Crystal & Space group & Case & Method & Remark & Result \\
\hline
Sr₂CaAl₇ & P4̄m2 & - & r2SCAN & - & density of states within about 0.4 eV of the Fermi level 0.364 states/eV per atom \\
La2CuSi & R3m & neutral O interstitial, 32-atom cell & r2SCAN & - & density of states within about 0.4 eV of the Fermi level 0.646 states/eV per atom \\
Sc4GeTe4 & C2/m & - & SG4 & - & density of states within about 0.4 eV of the Fermi level 0.192 states/eV per atom \\
GeSi₇C₂ & P1 & - & r2SCAN+rVV10 & - & density of states within about 0.4 eV of the Fermi level 0.045 states/eV per atom \\
Pt₂AuCu₅ & I4/mmm & - & r2SCAN & - & density of states within about 0.4 eV of the Fermi level 0.386 states/eV per atom \\
Y₂Ir₃Si₅ & C2/c & Pb_Si (site 1 of 3), 1 in 20 & PBEsol & - & density of states within about 0.4 eV of the Fermi level 0.334 states/eV per atom \\
Ru₆CoCuAl₈ & P4/mmm & Fe_Co, 1 in 4 & r2SCAN & - & density of states within about 0.4 eV of the Fermi level 0.482 states/eV per atom; spin polarisation near the Fermi level -7.28 %; largest spin moment on one atom 2.945 μB \\
Ti2Pd2InGa & P-6m2 & - & MS1 & - & density of states within about 0.4 eV of the Fermi level 0.665 states/eV per atom \\
PrCu₉Cd₂ & P4/mbm & - & PBEsol & doubtful & density of states within about 0.4 eV of the Fermi level 0.913 states/eV per atom \\
As3Se2 & R-3m & P substituting for As (3-fold site), 1 in 21 & HSE06+D3(BJ) & - & density of states within about 0.4 eV of the Fermi level 0.331 states/eV per atom \\
CaZr₂Zn₆ & P6/mmm & neutral V_Zn, 27-atom cell & r2SCAN & - & density of states within about 0.4 eV of the Fermi level 0.625 states/eV per atom \\
GaAl2B2P3N2 & Imm2 & - & PBEsol & - & density of states within about 0.4 eV of the Fermi level 0.148 states/eV per atom \\